Computed values

CaZrO3 (Cmcm), at 600 K / r2SCAN / ω at 50% κ_ph accumulation 122 cm-1 / ω at 90% κ_ph accumulation 355 cm-1
trigonal barium gallium zirconium oxide Ba3Ga2ZrO8 (P-3m1) / r2SCAN (remark: has imaginary modes) / wavenumber of the most imaginary phonon mode -96 cm-1 / max. phonon frequency 822 cm-1 / highest zone-centre LO frequency 821 cm-1
bismoclite (bismuth chloride oxide) / r²SCAN+rVV10 and r²SCAN / averaged LO-phonon energy E_LO 39 meV
monoclinic calcium bismuth scandium oxide Ca2BiScO6 (P21/c), at 300 K / r2SCAN / median mean free path of heat-carrying phonons 42 nm / median heat-carrier speed 3.3 km/s / median phonon lifetime (heat-carrying modes) 8.7 ps
monoclinic sodium zirconium fluoride Na5Zr2F13 (C2/m), p-type transport / HSE06+SOC (remark: The holes are so heavy that they may hop rather than move in bands, which the calculation assumes) / thermopower at 600 K for a doping level of 1e+18 cm⁻³ 824 μV K⁻¹ / thermopower at 600 K for a doping level of 1e+19 cm⁻³ 626 μV K⁻¹ / thermopower at 600 K for a doping level of 1e+20 cm⁻³ 428 μV K⁻¹ / thermopower at 600 K for a doping level of 1e+21 cm⁻³ 227 μV K⁻¹
orthorhombic copper indium titanium sulfide CuInTiS4 (Imma) / r²SCAN+SOC (remark: The undoped crystal's own electrons and holes change the coefficient by 10 μV/K or more up to 10¹⁹ per cm³ at 300 K, up to 10²⁰ at 600 K and up to 10²¹ at 900 K, and the second set's often at heavier doping and lower temperature too. Those values hang on the gap, and on giving electrons and holes the same relaxation time. r2SCAN can close a real gap. HSE06 gives these bands a gap of 0.58 eV) / c-axis electrical conductivity per relaxation time σ/τ of the undoped material at 300 K 0.29 ×10¹⁸ per Ω m s / c-axis electrical conductivity per relaxation time σ/τ of the undoped material at 600 K 1.1 ×10¹⁸ per Ω m s / c-axis electrical conductivity per relaxation time σ/τ of the undoped material at 900 K 2.6 ×10¹⁸ per Ω m s
GaTaO4 (Cmmm) / r2SCAN / max. phonon frequency 839 cm-1 / first moment of the normalized phonon density of states 379 cm-1 / Debye temperature Θ_D based on the mean phonon frequency ⟨ω⟩ 727 K / largest phonon band gap 0 cm-1 / zero-point energy (ZPE) 70.5 meV per atom / specific heat at constant volume at 298 K 0.354 J/g·K
tetragonal Ba2SeF2 (I4/mmm) / r²SCAN+rVV10 / average on-site force constant of Ba 99 N/m / average on-site force constant of Se 52 N/m / average on-site force constant of F 67 N/m